Calculated properties

- ZrTi2Ga [P4/mmm, tetragonal]: r2SCAN color coordinate L* 79, colour parameter a* 0.00, CIELAB b* (+ yellow, − blue) 0.00, chroma C* 0.00
- MnAuSn2 [P-3m1, trigonal]: r2SCAN color coordinate L* 87, colour parameter a* 0.00, CIELAB b* (+ yellow, − blue) 2, chroma C* 2